First-principles data

[PBEsol] NbZr3N4 (Pmmm), on the lattice of HfZr3N4: density of states within about 0.2 eV of the Fermi level = 0.362 states/eV per atom
[r²SCAN+D3(BJ)] NbTe2Ti2 (#139): density of states within about 0.2 eV of the Fermi level = 0.532 states/eV per atom, shear modulus (Hill average) = 37.10 GPa, Young's modulus (Hill average) = 92.13 GPa, elastic constant C11 = 173.9 GPa, elastic constant C12 = 83.90 GPa, elastic constant C13 = 13.19 GPa
[LDA] AgNaTe (#67): bulk modulus = 26 GPa
[rVV10] Se2SnZn (#186) (remark: doubtful: the gap is so narrow that the bands may be inverted): hole mass (harmonic mean over directions) = 0.564 m_e
[HSE06] CoFeMoPb (#216), on the lattice of CrFeCoPb: calculated band gap = 0.0 eV
[GW (G0W0@PBE)] GeSi9 (#44), on the lattice of SnSi9: calculated band gap = 1.0 eV
[vdW-DF2] BaCCsFO3 (#187): mean electron mass = 0.54 m_e
[HSE06] Ir2CuZn (P4mm), -1.5% uniaxial strain along [100]: lowest optical phonon at the zone centre (negative if imaginary) = 107.2 cm⁻¹